Calculated properties

formula, symmetry, case, functional, calculated minimum direct energy gap [eV]
HfZrSnS6, Cm, (001) plane strained biaxially by +2%, GW (G0W0 from r2SCAN), 2.010
CsLiMgS2, C2/m, -, GW (G0W0 from PBEsol), 4.793
Lu2S3, Pnma, on the lattice of Sb2S3, HSE06+D3(BJ), 2.180
MgZn5S2Se4, Cm, -1% uniaxial strain along [001], HSE03, 2.567